Simulation summary

compound & case & functional & remark & TS energy relative to separated reactants [eV] & energy barrier with respect to the adsorbed state [eV] \\
\hline
bare Cu(111) & reaction Hf(NMe2)4 → Hf(NMe2)3* + NMe2* (Hf(NMe2)4 = tetrakis(dimethylamido)hafnium) at a full inhibitor layer of butyltrihydroxysilane (bound by Si(nBu)(OH)3 → SiC4H11O3* + ½ H2; 5.4 per nm²), 1.48 nm² cell & r²SCAN+rVV10 & not checked against measurements; a surface atom is drawn up, over an unknown barrier; from a constrained structure, not a true saddle; its electronic state is in doubt; the reference layer relaxed to a lower form & 3.37 & 3.92 \\